Simulation summary

Task: estimate the DD-RSH-CAM result for Li_i in rhombohedral BTO [No. 160] (remark: a lower state may be missing; not converged with the cell's size; this method missed its lab check on levels).
Answer: no-phonon line energy for hole trapping by the defect in charge state 0 4.01 eV, lattice reorganization energy λ (h⁺ capture, initial q = 0) 1.22 eV, avg. phonon energy (h⁺ capture at q = 0) 80 meV, S (Huang–Rhys, lower bound) for h⁺ capture at q = 0 15.2, classical barrier ΔEb for non-radiative hole capture in the 0 charge state 1.59 eV and vertical emission energy for radiative hole capture by the 0 state 2.79 eV

Task: estimate the r2SCAN with HSE06 band edges result for W_In in InAl3As4 [No. 215] (ordered alloy).
Answer: no-phonon line energy for hole trapping by the defect in charge state 0 1.38 eV, lattice reorganization energy λ (h⁺ capture, initial q = 0) 0.18 eV, avg. phonon energy (h⁺ capture at q = 0) 29 meV, S (Huang–Rhys, lower bound) for h⁺ capture at q = 0 6.2, classical barrier ΔEb for non-radiative hole capture in the 0 charge state 2.02 eV and emission linewidth at 300 K for hole capture by the 0 charge state 0.24 eV

Task: estimate the r2SCAN+rVV10 with HSE06 band edges result for Au_i in Mg3CdTe4 [No. 215] (ordered alloy) (remark: a lower state may be missing).
Answer: no-phonon line energy for hole trapping by the defect in charge state -1 1.86 eV, lattice reorganization energy λ (h⁺ capture, initial q = -1) 0.34 eV and emission linewidth at 300 K for hole capture by the -1 charge state 0.32 eV

Task: estimate the HSE06 result for C_Al in GaAl3P4 [No. 215] (ordered alloy) (remark: a charge may not be stable; this method missed its lab check on levels).
Answer: no-phonon line energy for hole trapping by the defect in charge state 0 1.76 eV, lattice reorganization energy λ (h⁺ capture, initial q = 0) 0.95 eV, avg. phonon energy (h⁺ capture at q = 0) 24 meV, S (Huang–Rhys, lower bound) for h⁺ capture at q = 0 40.2, classical barrier ΔEb for non-radiative hole capture in the 0 charge state 0.17 eV and vertical emission energy for radiative hole capture by the 0 state 0.80 eV

Q: What does DD-RSH-CAM give for Pt_Bi in BiSbTe3 [No. 10] (ordered alloy) (remark: an unsure finite-size correction; a charge may not be stable; this method missed its lab check on levels)?
A: The zero-phonon transition energy for electron capture by the q = 0 defect is 0.25 eV, the E_rel (e⁻ capture at q = 0) is 0.23 eV and the classical ΔEb for nonradiative electron capture at charge 0 is 0.00 eV.

Task: estimate the r2SCAN+rVV10 with HSE06 band edges result for interstitial Si in GaAlSb2 [P-4m2] (an ordered alloy) (remark: a lower state may be missing).
Answer: no-phonon line energy for hole trapping by the defect in charge state 0 0.55 eV, lattice reorganization energy λ (h⁺ capture, initial q = 0) 0.29 eV, avg. phonon energy (h⁺ capture at q = 0) 19 meV and classical barrier ΔEb for non-radiative hole capture in the 0 charge state 0.06 eV

Q: What does r2SCAN with HSE06 band edges give for Ir on Al's site in InAlP2 [P-4m2] (remark: a lower state may be missing)?
A: The no-phonon line energy for hole trapping by the defect in charge state -1 is 1.32 eV, the lattice reorganization energy λ (h⁺ capture, initial q = -1) is 0.17 eV, the avg. phonon energy (h⁺ capture at q = -1) is 36 meV, the S (Huang–Rhys, lower bound) for h⁺ capture at q = -1 is 4.7, the classical barrier ΔEb for non-radiative hole capture in the -1 charge state is 1.94 eV and the emission linewidth at 300 K for hole capture by the -1 charge state is 0.24 eV.

Task: estimate the r2SCAN with HSE06 band edges result for Pt_i in boron carbide (B4C) [No. 8] (remark: a lower state may be missing).
Answer: zero-phonon transition energy for electron capture by the q = +1 defect 2.76 eV, E_rel (e⁻ capture at q = +1) 0.29 eV, average vibrational quantum for electron capture by a centre of charge +1 66 meV, lower-bound estimate of the Huang–Rhys parameter S for electron trapping in charge state +1 4.4, classical ΔEb for nonradiative electron capture at charge +1 5.22 eV and emission bandwidth at 300 K for electron capture by a center of charge +1 0.35 eV

Task: estimate the r2SCAN+rVV10 with HSE06 band edges result for Na on Mo's site in 2H-MoTe2 [P63/mmc].
Answer: no-phonon line energy for hole trapping by the defect in charge state -2 0.71 eV, lattice reorganization energy λ (h⁺ capture, initial q = -2) 0.05 eV and emission linewidth at 300 K for hole capture by the -2 charge state 0.12 eV

Q: What does HSE06 give for Pd_Hf in HZO (HfZrO4) [No. 2] (ordered alloy) (remark: a charge may not be stable)?
A: The zero-phonon transition energy for electron capture by the q = -1 defect is 3.05 eV, the E_rel (e⁻ capture at q = -1) is 1.91 eV, the average vibrational quantum for electron capture by a centre of charge -1 is 45 meV, the classical ΔEb for nonradiative electron capture at charge -1 is 0.17 eV, the photoluminescence peak energy for radiative recombination of a conduction-band electron with the defect in charge state -1 is 1.14 eV and the emission bandwidth at 300 K for electron capture by a center of charge -1 is 0.82 eV.

Q: What does HSE06 give for Rh on Y's site in YAl3N4 [Cm] (an ordered alloy)?
A: The zero-phonon transition energy for electron capture by the q = +1 defect is 2.02 eV, the E_rel (e⁻ capture at q = +1) is 0.60 eV, the average vibrational quantum for electron capture by a centre of charge +1 is 81 meV, the lower-bound estimate of the Huang–Rhys parameter S for electron trapping in charge state +1 is 7.3, the classical ΔEb for nonradiative electron capture at charge +1 is 0.86 eV and the photoluminescence peak energy for radiative recombination of a conduction-band electron with the defect in charge state +1 is 1.43 eV.

Task: estimate the DD-RSH-CAM result for Au_i in gallium antimonide-I (remark: an unsure finite-size correction; a lower state may be missing; a charge may not be stable; this method missed its lab check on levels).
Answer: no-phonon line energy for hole trapping by the defect in charge state 0 0.78 eV

Task: estimate the r2SCAN with HSE06 band edges result for Ag_i in YAG (yttrium aluminum garnet) (remark: a lower state may be missing).
Answer: zero-phonon transition energy for electron capture by the q = +2 defect 4.67 eV, E_rel (e⁻ capture at q = +2) 1.04 eV, average vibrational quantum for electron capture by a centre of charge +2 66 meV, lower-bound estimate of the Huang–Rhys parameter S for electron trapping in charge state +2 15.9, classical ΔEb for nonradiative electron capture at charge +2 3.15 eV and emission bandwidth at 300 K for electron capture by a center of charge +2 0.67 eV

Task: estimate the DD-RSH-CAM result for C on Zn's site in MgZnSe2 [P-4m2] (an ordered alloy).
Answer: no-phonon line energy for hole trapping by the defect in charge state 0 2.22 eV, lattice reorganization energy λ (h⁺ capture, initial q = 0) 0.91 eV, avg. phonon energy (h⁺ capture at q = 0) 20 meV, S (Huang–Rhys, lower bound) for h⁺ capture at q = 0 44.7, classical barrier ΔEb for non-radiative hole capture in the 0 charge state 0.48 eV and vertical emission energy for radiative hole capture by the 0 state 1.32 eV

Task: estimate the r2SCAN with HSE06 band edges result for Cr_Zn in Zn4SeS3 [No. 215] (ordered alloy) (remark: this method missed its lab check on levels).
Answer: zero-phonon transition energy for electron capture by the q = +1 defect 1.99 eV, E_rel (e⁻ capture at q = +1) 0.34 eV, average vibrational quantum for electron capture by a centre of charge +1 34 meV, lower-bound estimate of the Huang–Rhys parameter S for electron trapping in charge state +1 9.8, classical ΔEb for nonradiative electron capture at charge +1 2.03 eV and emission bandwidth at 300 K for electron capture by a center of charge +1 0.33 eV

Q: What does HSE06 give for Bi_Mo in 3R-molybdenum disulphide (remark: a charge may not be stable; this method missed its lab check on levels)?
A: The no-phonon line energy for hole trapping by the defect in charge state -2 is 1.08 eV, the lattice reorganization energy λ (h⁺ capture, initial q = -2) is 0.07 eV, the vertical emission energy for radiative hole capture by the -2 state is 1.01 eV and the emission linewidth at 300 K for hole capture by the -2 charge state is 0.14 eV.

Q: What does HSE06 give for K_Al in zinc blende aluminum antimonide?
A: The zero-phonon transition energy for electron capture by the q = -1 defect is 0.80 eV, the E_rel (e⁻ capture at q = -1) is 0.43 eV, the average vibrational quantum for electron capture by a centre of charge -1 is 17 meV, the classical ΔEb for nonradiative electron capture at charge -1 is 0.08 eV, the photoluminescence peak energy for radiative recombination of a conduction-band electron with the defect in charge state -1 is 0.37 eV and the emission bandwidth at 300 K for electron capture by a center of charge -1 is 0.36 eV.

Task: estimate the DD-RSH-CAM result for Pb_Al in luzonite Ga3AlAs4 (ordered alloy) (remark: a charge may not be stable; this method missed its lab check on levels).
Answer: no-phonon line energy for hole trapping by the defect in charge state 0 1.52 eV, lattice reorganization energy λ (h⁺ capture, initial q = 0) 0.17 eV, avg. phonon energy (h⁺ capture at q = 0) 24 meV, S (Huang–Rhys, lower bound) for h⁺ capture at q = 0 6.9, classical barrier ΔEb for non-radiative hole capture in the 0 charge state 2.74 eV and vertical emission energy for radiative hole capture by the 0 state 1.36 eV

Q: What does r2SCAN with HSE06 band edges give for Au_B in cubic boron arsenide?
A: The no-phonon line energy for hole trapping by the defect in charge state -1 is 1.03 eV, the lattice reorganization energy λ (h⁺ capture, initial q = -1) is 0.09 eV, the avg. phonon energy (h⁺ capture at q = -1) is 69 meV, the S (Huang–Rhys, lower bound) for h⁺ capture at q = -1 is 1.2, the classical barrier ΔEb for non-radiative hole capture in the -1 charge state is 2.60 eV and the emission linewidth at 300 K for hole capture by the -1 charge state is 0.19 eV.

Task: estimate the DD-RSH-CAM result for Pt_La in cubic lanthana (Wyckoff 24d, CN = 6 (O), d_avg = 2.45 Å).
Answer: zero-phonon transition energy for electron capture by the q = 0 defect 3.59 eV, E_rel (e⁻ capture at q = 0) 1.57 eV, photoluminescence peak energy for radiative recombination of a conduction-band electron with the defect in charge state 0 2.02 eV and emission bandwidth at 300 K for electron capture by a center of charge 0 0.79 eV

Task: estimate the HSE06 result for Re_Be in wurtzite beryllia [No. 186].
Answer: no-phonon line energy for hole trapping by the defect in charge state 0 5.33 eV, lattice reorganization energy λ (h⁺ capture, initial q = 0) 1.23 eV, avg. phonon energy (h⁺ capture at q = 0) 101 meV, S (Huang–Rhys, lower bound) for h⁺ capture at q = 0 12.1, classical barrier ΔEb for non-radiative hole capture in the 0 charge state 3.43 eV and vertical emission energy for radiative hole capture by the 0 state 4.10 eV

Q: What does r2SCAN+rVV10 with HSE06 band edges give for Cd_Mo in 2H-molybdenum diselenide?
A: The no-phonon line energy for hole trapping by the defect in charge state -2 is 1.05 eV, the lattice reorganization energy λ (h⁺ capture, initial q = -2) is 0.04 eV and the emission linewidth at 300 K for hole capture by the -2 charge state is 0.11 eV.

Q: What does HSE06 give for Ag on Hf's site in HfO2 [P42/nmc]?
A: The zero-phonon transition energy for electron capture by the q = -2 defect is 3.98 eV, the E_rel (e⁻ capture at q = -2) is 1.39 eV, the average vibrational quantum for electron capture by a centre of charge -2 is 56 meV, the classical ΔEb for nonradiative electron capture at charge -2 is 1.20 eV, the photoluminescence peak energy for radiative recombination of a conduction-band electron with the defect in charge state -2 is 2.59 eV and the emission bandwidth at 300 K for electron capture by a center of charge -2 is 0.74 eV.